Fe2TiO5 (iron titanium oxide) (space group P-1, triclinic) by r²SCAN+U → maximum local magnetic moment 4.02 μB, magnetisation μ_0M 0.69 T, ferromagnetic stabilization energy relative to the lowest competing magnetic order -109 meV per magnetic atom
Cu2NiO4 (copper nickel oxide) (space group P2/m, monoclinic) by r2SCAN → V/N 11.2 Å³/atom